Simulation summary

[HSE06] ordered Ge₁.₂₅Si₁.₇₅C (P1, #1), neutral Ge vacancy (V_Ge) (site 1 of 5), 32-atom supercell, elemental reference states (remark: doubtful: it includes the strain energy of another functional's geometry): formation energy = 0.86 eV
[r2SCAN+rVV10] ZnHfN₂ (I4̄2d, #122), neutral Hf antisite on the Zn site (Hf_Zn), 32-atom supercell, elemental reference states (remark: doubtful: it includes the strain energy of another functional's geometry): formation energy = -0.80 eV
[PBEsol] sodium tantalate (Cmcm, #63), neutral Ta antisite on the Na site (Ta_Na) (4-fold site), 40-atom supercell, elemental reference states: formation energy = 4.28 eV
[rVV10] VSnPtS₆ (Cm, #8), neutral S vacancy (Vac_S) (next to 2 Sn and 1 V), 27-atom supercell, elemental reference states: formation energy = 1.04 eV